{"compound": "reduced-density amorphous InGaZnO4 (ρ = 5.53 g cm⁻³)", "system": "Ga atom (with a share of the trapped electrons; neighbours O at 1.81, 1.83 and 1.97 Å; nearest metal Ga at 2.46 Å; 2.46 Å from the defect) at interstitial H (charge -1; as a hydroxyl; nearest metals Zn at 2.4 Å, Ga at 2.5 Å, In at 2.5 Å, In at 2.8 Å and Ga at 3.2 Å)", "method": "LAK on r2SCAN geometries", "remark": "such values missed their lab check; a learned potential made the glass; metals trap two of the electrons, and in HSE06 such forms are almost never as stable as charge +1; includes a lasting rearrangement of the glass", "⁷¹Ga NMR quadrupolar coupling parameter C_Q [MHz]": 18.4, "asymmetry parameter of the nuclear quadrupole interaction": 0.33}